First-principles data

α-SiO2(0001) (quartz) with 9.7 geminal Si–OH groups per nm², surface O atom (bonded to H and Si, and to Ga of the adsorbate; donating an H bond to O; 0.2 Å below the adsorbate-free surface's top heavy atom) beside intact adsorbed GaMe3, adsorbate coverage of 0.70 per nm² / r2SCAN ΔSCF on r2SCAN+rVV10 geometries (remark: its lab check passed, but had no case like this) / core-level O 1s binding energy (from the vacuum level of the adsorbate-free surface, calibrated to one measured line) 538.32 eV / core-level O 1s binding-energy shift (relative to the substrate's own line) 0.32 eV / initial-state part of the O 1s shift (relative to the substrate's own line) 0.27 eV / final-state (screening) part of the O 1s shift (relative to the substrate's own line) 0.05 eV